Simulation summary

r2SCAN+U predicts that hexagonal Ba2CrNbO6 (P6_3/mmc) has a mean Bader basin volume V_Bader of Ba of 21.4 Å³, a mean Bader basin volume V_Bader of Cr of 7.7 Å³, a mean Bader basin volume V_Bader of Nb of 8.9 Å³ and a mean Bader basin volume V_Bader of O of 12.6 Å³.

DFT (r2SCAN) predicts that Co3Ga (I4/mmm) has a number of 3d electrons per cobalt atom in filled states of 7.8, an occupied Co 3d band centre relative to EF of -2.73 eV, a number of 4s electrons per gallium atom in filled states of 1.3, an occupied Ga 4s band centre relative to EF of -8.00 eV, a number of 4p electrons per gallium atom in filled states of 2.8 and an occupied Ga 4p band centre relative to EF of -4.36 eV.

DFT (r2SCAN) gives orthorhombic Ti6MoRu5 (Immm) a worst-axis ρ0λ of 13.4 ×10⁻¹⁶ Ω m².

DFT (r2SCAN) predicts that BaH2 (P63/mmc) has a number of 5p electrons per barium atom in filled states of 6.0, an occupied Ba 5p band center relative to the valence band maximum of -12.36 eV, a number of 1s electrons per hydrogen atom in filled states of 1.6 and an occupied H 1s band center relative to the valence band maximum of -1.70 eV.